Simulation summary

We ran DFT-r2SCAN on Sc4PdAg3(001) surface (P4/mmm) (outermost layer Sc, subsurface Pd) and found that its WF is 3.3 eV.
We ran DFT-r2SCAN on Ca5Ni15B4(10-10) surface (P63/mmc) (outermost layer Ca5Ni5B2, subsurface 8 Ni) and found that its direction-averaged surface stress (tensile positive) is 1.5 N/m.
When Cl on Se's site in RbAgSe4 (P212121) (site 4a at 0.19 0.86 0.1, in the growth that favours it most) is calculated with r2SCAN+rVV10 with HSE06 band edges, the E_form (E_F at midgap) is 1.37 eV.
When scheelite gadolinium vanadate(001) surface (outermost layer 2 O, subsurface GdV, from the bulk band edges) is calculated with DFT-HSE06, the electron affinity χ is 3.8 eV.